Within RPBE, a single Mo adatom on the Ta(110) surface whose outermost layer is one-quarter Ti (remark: the same calculation in r2SCAN+rVV10 missed its lab check on metal adatoms; the added element's arrangement is assumed) is found to have an atomic adsorption energy with respect to the isolated atom (negative means binding) of -4.686 eV.
a single Cu adatom on two layers of pseudomorphic Cu on Co(0001) was studied in RPBE (remark: the same calculation in r2SCAN+rVV10 missed its lab check on metal adatoms; the added element's arrangement is assumed), where its atomic adsorption energy with respect to the isolated atom (negative means binding) equals -2.286 eV.
a single Cu adatom on two layers of pseudomorphic Ni on Cu(100) was studied in RPBE (remark: the same calculation in r2SCAN+rVV10 missed its lab check on metal adatoms; the added element's arrangement is assumed), where its atomic adsorption energy with respect to the isolated atom (negative means binding) equals -2.832 eV.
Within rev-vdW-DF2, a single aluminum adatom on the silicon (100)-(2×1) surface with one chlorine atom bonded to every dimer atom (remark: the same calculation in r2SCAN+rVV10 missed its lab check on metal adatoms; a lower site between the capping atoms may have been missed) is found to have an atomic adsorption energy with respect to the isolated atom (negative means binding) of -1.820 eV.
Within RPBE, a single Ru adatom on W(110) under 3% of biaxial compression (remark: the same calculation in r2SCAN+rVV10 missed its lab check on metal adatoms) is found to have an atomic adsorption energy with respect to the isolated atom (negative means binding) of -6.128 eV.
Within RPBE, an individual Ru ad-atom on Ru(0001) whose topmost layer has one in four atoms replaced by W (remark: the same calculation in r2SCAN+rVV10 missed its lab check on metal adatoms; the added element's arrangement is assumed) is found to have an atomic adsorption energy with respect to the isolated atom (negative means binding) of -5.091 eV.
Within PBEsol, an individual Mo ad-atom on Mo(110) whose topmost layer has one in four atoms replaced by Ti (remark: the same calculation in r2SCAN+rVV10 missed its lab check on metal adatoms; the added element's arrangement is assumed) is found to have an atomic adsorption energy with respect to the isolated atom (negative means binding) of -5.873 eV.
a single Cu adatom on Ir(111) with a quarter monolayer of Cl was studied in r²SCAN+rVV10 (remark: this method missed its lab check on metal adatoms; the adatom is metastable, as it's lower once it enters or rearranges the surface; the slab's magnetism may be an artefact; the added element's arrangement is assumed), where its atomic adsorption energy with respect to the isolated atom (negative means binding) equals -4.238 eV.
an individual Cu adatom on Rh(111) in the presence of 0.25 ML of coadsorbed C was studied in RPBE (remark: the same calculation in r2SCAN+rVV10 missed its lab check on metal adatoms; the added element's arrangement is assumed), where its atomic adsorption energy with respect to the isolated atom (negative means binding) equals -2.660 eV.